When SnPbZr2O6 (space group Pmm2) (+1.5% uniaxial strain along [010]) is calculated with PBE, the average volume per atom is 15 A^3/atom.
When TiSiC2 (space group P63mc, #186) (uniaxial strain ∥ [0001]: -1.5%) is calculated with LAK, the strain energy is 2.868 meV per atom and the applied uniaxial stress (σ > 0 for tension) is -5.345 GPa.
When MnSe (manganese selenide) (space group P63/mmc, #194) (uniaxial strain ∥ [0001]: -0.5%) is calculated with PBEsol, the cell parameter a is 3.685 Å, the unit cell dimension c is 6.016 Å, the calculated density is 6.287 g cm⁻³, the nearest-neighbor distance averaged over all atoms is 2.605 Å, the minimum first-shell coordination distance d_min of Se is 2.605 Å and the longest Se bond length in the first coordination shell is 2.605 Å. In experiments on unstrained MnSe (Fm-3m), the density is 5.45 g/cm³. In experiments on unstrained MnSe (NiAs type, P63/mmc), a = 3.87, c = 6.3 Å (powder, 4.2 K, neutron diffraction).
We ran r²SCAN+rVV10 on ZrPtS4 (zirconium platinum sulfide) (space group P2/m, #10) and found that its calculated electronic band gap is 0.8 eV.